Calculated properties

aqueous species TaOF(OH)4²⁻, octahedral, S = 0 / ωB97M-V/SMD//B3LYP-D4 with no outer waters / highest occupied MO energy -9.704 eV / lowest virtual orbital energy εL (possibly a diffuse state) 0.931 eV / Gibbs energy of solvation in a continuum solvent -923.0 kJ/mol / electric dipole moment μ (centre-of-mass origin) 7.58 D
HfZrO4 (hafnium zirconate) in #65, interstitial tantalum / HSE06 (remark: a lower state may be missing; spin-orbit coupling matters here, and is left out; less sure for a partly filled d or f shell; an unsure finite-size correction; a charge may not be stable; the host's gap may be too narrow; this method missed its lab check) / E(5+/4+) - E_VBM 3.29 eV / E_CBM - E(5+/4+) 2.03 eV
vapor-phase ligand metathesis of In(CH3)3 with SiCl4 giving In(CH3)2Cl and SiCl3CH3 / CCSD(T)//ωB97X-D3(BJ) (remark: not checked against measurements) / ΔHr(T = 298 K) -91.5 kJ/mol
InP:C (F-43m, N_C = 7.3×10²⁰ cm⁻³, 3.7% of P sites), ordered doping with neutral centers, lattice parameters constrained to undoped r2SCAN+rVV10 values, excluding spin-orbit coupling / r2SCAN (remark: the same calculation in HSE06 missed its lab check) / calculated ΔEg on doping (host-like band edges) -0.146 eV
amorphous ZrO2 on amorphous Al2O3, Al atom (bonded to 5 O at 1.83 to 1.95 Å; 1.6 Å from the defect's centre; 0.1 Å into the amorphous ZrO2 from the interface) at an O vacancy (charge +2; 1.7 Å into the amorphous ZrO2 from the interface) in a stack / r2SCAN ΔSCF on HSE06 geometries (remark: atoms' shifts narrowly missed their lab check; one small model of the interface; includes a wider rearrangement of the stack; the frozen core made Al's shifts 12% off in test molecules) / Al 2p CLS vs. the same atom with the defect absent 0.24 eV
α-cristobalite SiO2(101) with 4.9 single Si-OH groups per nm², reaction O-Zr(C5H5)(NMe2)2* + H2O + H2O → O-Zr(C5H5)(NMe2)(OH)* + HNMe2 + H2O (co-reactant's ligand exchange; following O-H* + ZrCp(NMe2)3 → O-Zr(C5H5)(NMe2)2* + HNMe2; the grafted Zr is bonded to one O of the surface), 1.63 nm² supercell / r2SCAN+rVV10 / Bader charge on the reacting Zr atom in the transition state 2.44 e / Bader charge on the reacting N atom in the transition state -1.21 e
gas-phase reaction CaCl2 → CaCl + Cl / ωB97M(2)//PBE0-D3(BJ) (remark: not checked against measurements) / ΔH_diss(298 K) of the bond 468.7 kJ/mol
dissociative electron attachment to gas-phase BeI2 yielding I⁻ and BeI / r2SCAN-D4//ωB97X-D3(BJ) (remark: not checked against measurements) / minimum energy thermochemically required for the reaction at 0 K 0.89 eV